crystal, system, functional, remark, result
a 3-layer stack of MoS2 in AbA BcB AbA stacking, "sites lettered from the bottom, anions in capitals", rev-vdW-DF2, not checked against measurements, E_VBM − E_vac (top side) -5.548 eV; CBM vs. vacuum (top surface) -4.480 eV
the reaction SiH3CH3* → CH3* + SiH3* on Si/Ti-terminated Ti5Si3(0001), -, harmonic transition-state theory on r2SCAN+rVV10//rev-vdW-DF2, "the same calculation in rev-vdW-DF2 missed its lab check on barriers; run without spin, with rev-vdW-DF2's change with spin added; the program warned about an electronic state; it probably has a faster way to split", "200 °C forward rate constant, log10(k/s⁻¹) 0.0; 300 °C forward rate constant, log10(k/s⁻¹) 2.3; 400 °C forward rate constant, log10(k/s⁻¹) 4.0; log10 of the site-normalized backward rate constant in s⁻¹ at unit coverages, 300 °C -2.7; log10 of the reactive sticking probability at 300 °C 0.0"